Compound & Case & Method & Remark & Result \\
\hline
O at the coincidence interface of Rh(111) with N-terminated TiN(111) & substituting on the most compressed Rh site, one solute atom per 1.00 nm², matched at 16:13 surface cells, rotated by 13.9°, TiN strained by -0.4% and -0.4% & r2SCAN & not checked against measurements; an idealized interface, with no sites tried inside the TiN & energy change on moving the solute from an interstitial site in bulk Rh to the segregation site -0.82 eV \\
O at the Σ3 (111)[1-10] symmetric tilt grain boundary in fcc Rh & one solute atom per 0.75 nm² & r2SCAN & this method missed its lab check & energy change on moving the solute from an interstitial site in bulk Rh to the most stable segregation site -0.04 eV \\
C at the coincidence interface of Rh(111) with cubic (3C) SiC(111) terminated by Si & preferred interstitial site, one solute in every 0.75 nm², 4:3 surface cells coincident, 30° twist, SiC lattice strained by 0.7% and 0.7% & r2SCAN & not checked against measurements; an idealized interface, with no sites tried inside the SiC & energy change on moving the solute from an interstitial site in bulk Rh to the segregation site -0.39 eV \\
B at the coherent interface of Rh(111) with Ru(0001) & most stable interstitial site, one solute atom per 0.75 nm², matched at 1:1 surface cells, rotated by 0°, Ru strained by -0.6% and -0.6% & r2SCAN & not checked against measurements; an idealized interface, with no sites tried inside the Ru & energy change on moving the solute from an interstitial site in bulk Rh to the segregation site -0.07 eV \\
B at the Rh(111)/α-quartz SiO2(0001) coincidence interface with O-terminated SiO2 & solute coverage 1 atom per 0.81 nm², 13:4 coincidence cell, 13.9° rotation, SiO2 strained -1.5% and -1.5% & r2SCAN & not checked against measurements; an idealized interface, with no sites tried inside the SiO2 & energy change on moving the solute from an interstitial site in bulk Rh to the most stable segregation site -2.03 eV \\
N at the coincidence interface of Rh(111) with N-terminated WC-type TaN(0001) & substitutional at the Rh site under greatest compression, 1.00 nm² per solute, 16:13 supercell matching, rotation 13.9°, in-plane strain in TaN of 1.5% and 1.5% & r2SCAN & not checked against measurements; an idealized interface, with no sites tried inside the TaN; the solute relaxes over 1 Å off that site & energy change on moving the solute from an interstitial site in bulk Rh to the segregation site 0.94 eV \\
oxygen at the coincidence interface joining Rh(111) to bcc Ta(110) & interfacial solute density of one atom per 0.75 nm², 6:5 surface cells in coincidence at 19.5°, tantalum layer strained by -0.4% and -2.4% & PBEsol & not checked against measurements; an idealized interface, with no sites tried inside the Ta & energy change on moving the solute from an interstitial site in bulk Rh to the most stable segregation site -4.72 eV \\
oxygen at the coincidence interface joining Rh(111) to a graphene bilayer & one solute in every 0.81 nm², 13:16 surface cells coincident, 13.9° twist, graphene lattice strained by -1.6% and -1.6% & rev-vdW-DF2 & not checked against measurements; an idealized interface, with no sites tried inside the graphene & energy change on moving the solute from an interstitial site in bulk Rh to the most stable segregation site -2.97 eV \\
interfacial C at coincident Rh(111)/w-AlN(000-1) (N-terminated) & solute coverage 1 atom per 0.75 nm², 4:3 coincidence cell, 30° rotation, AlN strained -0.1% and -0.1% & r2SCAN & not checked against measurements; an idealized interface, with no sites tried inside the AlN & energy change on moving the solute from an interstitial site in bulk Rh to the most stable segregation site -0.43 eV \\
O at the Rh/β-Si3N4 coincidence phase boundary, (111) plane of Rh against (0001) plane of β-Si3N4 & most open Rh site, solute density 1/1.56 nm⁻², coincidence cell 25:3, twist 30°, ε(Si3N4) = 2%, 2% & r2SCAN & not checked against measurements; an idealized interface, with no sites tried inside the Si3N4; the solute relaxes over 1 Å off that site & energy change on moving the solute from an interstitial site in bulk Rh to the segregation site -1.60 eV \\